rev-vdW-DF2 run on loss of one H atom from adsorbed C2H2 to the Mo(321) surface, leaving CHC* and H* (remark: not checked against measurements) finished: ΔE of reaction with adsorbates at infinite separation = -0.31 eV
optB88-vdW//rev-vdW-DF2 run on elementary step cyclo[C(CHCH2)CCHCHCH]* → cyclo[C(CHCH2)CCCHCH]* + H* on the Ru(10-15) surface (remark: not checked against measurements) finished: ΔE of reaction with adsorbates at infinite separation = -0.01 eV
r2SCAN+rVV10 run on amorphous SiO2 with 4.1×10¹⁴ OH/cm², reaction O-H* + (O)2Al(OiPr)* → (O)3Al* + iPrOH (later ligand exchange; following O-H* + AlMe2(OiPr) → O-AlMe(OiPr)* + CH4 and then O-H* + O-AlMe(OiPr)* → (O)2Al(OiPr)* + CH4; the grafted Al is bonded to two O, one OH and one Si of the surface), surface supercell of 1.45 nm² (remark: not checked against measurements; one patch of a glass that a learned potential made) finished: reaction energy to the separated products = 2.49 eV, reaction energy including product desorption, at the best site found = 2.43 eV, reaction energy to the adsorbed products, before desorption = 0.17 eV, desorption energy of the gaseous product = 2.32 eV